Computed values

* CoFe₅MnNi₅ in P4mm, #99: GGA-PBEsol formation energy per atom -0.03 eV per atom
* Au₃Sn₄ (100) in C2/m, #12, 11.3 Å thick: HSE (remark: doubtful: it includes the strain energy of another functional's geometry) surface energy 0.69 J m⁻²
* CsInBr3 in P-1, (010) surface, 7.5 Å film: GGA-PBEsol ionization potential (IP) 5.70 eV
* Ti3Cu4Ge2 in P-62m, (10-10) surface, 15.9 Å film: HSE electron work function 3.60 eV
* WMoO4 in C2/m, Sb substituting for Mo, 1 in 6: r²SCAN (remark: doubtful) ΔE_sub 4.33 eV
* O₅RuW in Pmma, #51, neutral O monovacancy (V_{O}) (next to 2 Ru), 28-atom supercell: MS0 density of states within about 0.4 eV of the Fermi energy 0.353 states/eV per atom
* alpha-Ga2O3 in R-3c: r2SCAN+rVV10 theoretical largest eigenvalue gap in the neighborhood of the Fermi level 3.524 eV, theoretical HOMO-LUMO energy gap ΔE_HL 3.524 eV [expt.: band gap 5.1 eV (α, corundum)]
* Hf2ZrNbN4 in P-6m2: r2SCAN+SOC density of states within about 0.2 eV of the Fermi energy 0.356 states/eV per atom